First-principles data

PdAlTe2 [No. 122]; r²SCAN+rVV10; formation energy per atom -0.31 eV/atom
Tl2CaS4 [R-3m], (0001) surface; r²SCAN+rVV10; surface formation energy 0.14 J m⁻²